{"compound": "Ni2CoMgN", "space_group": "#123", "method": "vdW-DF2", "net magnetic moment [μB per atom]": 0.31}
{"compound": "Sn3Pr", "system": "slab model of the (111) surface, with a thickness of about 8 Å", "method": "DFT-PBEsol", "work function [eV]": 3.99}
{"compound": "NiPtFeMn", "space_group": "#44", "system": "lithium substitutional on nickel (Li_Ni), site fraction 1/8", "method": "DFT-PBEsol", "lattice constant a [Å]": 3.620, "lattice constant b [Å]": 3.666, "lattice constant c [Å]": 7.298, "mean distance from the doped site to its 12 nearest neighbours [Å]": 2.604, "change in volume per atom [%]": 0.268}
{"compound": "ZrGe2Si3N8", "space_group": "#44", "system": "oxygen substitutional on nitrogen (O_N) (next to 1 Ge and 3 Si), site fraction 1/16", "method": "DFT-HSE06", "computed widest gap near the Fermi level [eV]": 2.749, "computed gap between filled and empty levels [eV]": 0.000}
{"compound": "IrZr2 (101)", "space_group": "#140", "system": "4.3 Å thick layer", "method": "DFT-r2SCAN", "density of states within about 0.2 eV of the Fermi level [states/eV per atom]": 1.157}
{"compound": "MgSn2O3", "space_group": "Pmmn", "system": "neutral O vacancy (2-fold site), 24-atom cell, from the pure elements", "method": "HSE06+D3(BJ)", "remark": "doubtful: it includes the strain energy of another functional's geometry", "formation energy [eV]": 5.18}
{"compound": "YLiI4", "space_group": "#10", "system": "nanosheet, thickness 1 layer", "method": "rev-vdW-DF2", "cleavage energy [J/m²]": 0.18}
{"compound": "Al2CoRh", "space_group": "#225", "system": "neutral rhodium on the cobalt site (Rh_Co), simulation box of 32 atoms", "method": "r²SCAN+rVV10", "remark": "doubtful", "density of states within about 0.4 eV of the Fermi level [states/eV per atom]": 0.347}